Computed values

HfZr2C3 (C2/m) by r²SCAN -> bulk modulus B 235 GPa
Mn₂KN₂ (I4/mmm) by r²SCAN -> bulk modulus B 45 GPa
GaIn₃N₄ (I4̄2m) by r²SCAN -> bulk modulus B 152 GPa
Co₁₂BO₂₆H₂₅ (P1) by r²SCAN+U+rVV10 -> bulk modulus B 25 GPa
Be3TeSe2 (Cc) by r²SCAN+rVV10 -> bulk modulus B 73 GPa
CsRuRh3GeAs2 (Cmmm) by r²SCAN -> bulk modulus B 61 GPa
Ca₅B₃N₆ (Im3̄m) by r²SCAN+rVV10 -> bulk modulus B 98 GPa
Mg₂Sb₄SiI₈ (P3m1) by r²SCAN+rVV10 -> bulk modulus B 15 GPa
Bi₃SbS₆ (Pmc2₁) by r²SCAN+rVV10 -> bulk modulus B 34 GPa
Ta2PdC (P-3m1) by r²SCAN -> bulk modulus B 225 GPa
Sc₆Sb₃N₅ (P3̄m1) by r²SCAN -> bulk modulus B 118 GPa
NaCa3AlAs2Se2 (P2/m) by r²SCAN+rVV10 -> bulk modulus B 50 GPa
Rb2VSe3 (Cmcm) by r²SCAN+rVV10 -> bulk modulus B 26 GPa
BeSr₂As₂ (Ibam) by r²SCAN+rVV10 -> bulk modulus B 52 GPa
Al₂NiO₄ (Imma) by r²SCAN+U -> bulk modulus B 208 GPa
AlCoAcLaO₆ (P4₂/mmc) by r²SCAN -> bulk modulus B 210 GPa
InAgSiS₄ (I4̄) by r²SCAN -> bulk modulus B 38 GPa
Sc4ZnSb5 (I4/m) by r²SCAN+rVV10 -> bulk modulus B 69 GPa
PbSr₂O₄ (Pbam) by GGA-PBEsol -> bulk modulus B 102 GPa
Zr₃Na₂O₂N₂ (P3̄m1) by r²SCAN+rVV10 -> bulk modulus B 90 GPa
TaY₂NaRb₄O₈ (Cmce) by r²SCAN+rVV10 -> bulk modulus B 86 GPa
Cr₄AlAgTe₈ (F4̄3m) by GGA-PBEsol -> bulk modulus B 60 GPa
ZrHf₂Lu₂C₂N₃ (I4/mmm) by r²SCAN -> bulk modulus B 224 GPa
Ni₉Mg₂Nd (R3̄m) by r²SCAN -> bulk modulus B 144 GPa